r2SCAN+rVV10 run on Si(001)(2×1)-H, loss peak (mostly the Ge-H stretch of GeH2 bonded to two Si; the higher in wavenumber of 2 such) in the infrared difference spectrum (after less before, reacting groups only, field normal to the surface, 20 cm-1 line width) of the step H* + H* → H2(g) (with both atoms from the first of two neighbouring top atoms that aren't dimerised (SiH-H and GeH-H); each site atom also has an outer H), cell covering 2.4 square nanometres (remark: not checked against measurements; this method's intensities are noisy on Si and Ge, and weak ones by twofold or more; the product may have lower forms) finished: infrared (IR) absorption intensity lost per simulation cell, as for one line of the same height = 9.4 km/mol
r2SCAN+rVV10 run on α-cristobalite SiO2(101) with 4.9 NH2 per nm², loss peak (mostly the scissor of NH2 bonded to Si; the higher in wavenumber of 2 such) in the infrared difference spectrum (after less before, reacting groups only, field normal to the surface, 20 cm-1 line width) of the step N-H* + HfCl4 → N-HfCl3* + HCl, 1.6 nm² cell (remark: not checked against measurements; one of several forms of this termination; the product may have lower forms) finished: infrared (IR) absorption intensity lost per simulation cell, as for one line of the same height = 49 km/mol
r2SCAN+rVV10 run on β-Si₃N₄(0001) with surface densities of 6.0 nm⁻² for NH₂ and 6.0 nm⁻² for NH, loss peak (mostly the N-H stretch of hydrogen-bonded NH2 bonded to two Si) in the infrared difference spectrum (after less before, reacting groups only, field normal to the surface, 20 cm-1 line width) of the step N-MoF5* + N2H4 → N-MoF4(NHNH2)* + HF (earlier: MoF6 binds at N-H and loses F as HF; one surface proton had also moved), cell covering 1.5 square nanometres (remark: not checked against measurements; the product may have lower forms) finished: infrared (IR) absorption intensity lost per simulation cell, as for one line of the same height = 150 km/mol